According to MACE-MPA-0 (machine-learned potential), ReO3-type tungstia (ε_[001] = -1%, uniaxial) has a lowest zone-center optical phonon frequency (negative if imaginary) of -117.3 cm⁻¹.

At the PET-OMAD-S (machine-learned potential) level, hafnium(IV) telluride (HfTe2) in Fd-3m shows a lowest zone-center optical phonon frequency (negative if imaginary) of 51.86 cm⁻¹.

According to MACE-MPA-0 (machine-learned potential), Ti2ZnCuO6 in R3 has a lowest zone-center optical phonon frequency (negative if imaginary) of 105.4 cm⁻¹.

At the PBEsol level, SnSiC2 in P-4m2 shows a lowest zone-center optical phonon frequency (negative if imaginary) of 230.2 cm⁻¹.

At the MACE-MPA-0+D3(BJ) (machine-learned potential) level, AlGa2YO6 in R3 shows a lowest zone-center optical phonon frequency (negative if imaginary) of 139.0 cm⁻¹.

At the PET-MAD-S 1.6 (machine-learned potential) level, GeBi2Se2Te2 in Imm2 shows a lowest zone-center optical phonon frequency (negative if imaginary) of -84.73 cm⁻¹.

At the PBEsol level, half-Heusler TiCoSb in F-43m (-1% biaxial strain in the (111) plane) shows a lowest zone-center optical phonon frequency (negative if imaginary) of 241.4 cm⁻¹, an average high-frequency dielectric constant of 19.70 and an isotropically averaged refractive index n(λ → ∞) of 4.439.

At the MACE-MPA-0 (machine-learned potential) level, NbSrBaO4 in I4mm shows a lowest zone-center optical phonon frequency (negative if imaginary) of 35.51 cm⁻¹.